First-principles data

We ran DFT (PBEsol) on TiCoCu (space group Cmcm) and found that its density of states within about 0.4 eV of the Fermi level is 0.499 states/eV per atom.
We ran SevenNet-0 (machine-learned potential) on LiCuSiS3 (space group P1) (2 + 2 superlattice) and found that its volume is 18.6 Å³ per atom.
When YLuNb2O8 (space group C2) (1 + 1 superlattice) is calculated with DFT (r2SCAN) (remark: doubtful), the mean electron effective mass is 1.69 electron masses.
We ran PET-OMat-S (machine-learned potential) on Ti2Zn3Rh3 (space group R-3m) (1 + 1 superlattice) and found that its shear modulus (Hill average) is 63.95 GPa, its Young's modulus (Hill average) is 170.0 GPa, its Poisson's ratio (Hill average) is 0.329, its longitudinal speed of sound in a polycrystal is 5.398 km/s, its transverse speed of sound in a polycrystal is 2.724 km/s and its elastic Debye temperature is 373.2 K.